BaInGe(11$\bar{2}$0) surface in P3m1, 6.8 Å thick film by hybrid DFT (HSE06) (remark: doubtful: it includes the strain energy of another functional's geometry) → surface energy 0.61 J/m²
lithium niobate-type MgTiO$_3$ by DFT (PBEsol) → elastic constant C13 97.77 GPa, elastic constant C33 265.2 GPa, elastic constant C44 73.33 GPa, Poisson's ratio (Hill average) 0.289, longitudinal speed of sound in a polycrystal 8.487 km/s, transverse speed of sound in a polycrystal 4.626 km/s [experiment: MgTiO3 (ilmenite structure, R-3): longitudinal speed of sound 8.38 km/s (polycrystal), transverse speed of sound 4.49 km/s (polycrystal)]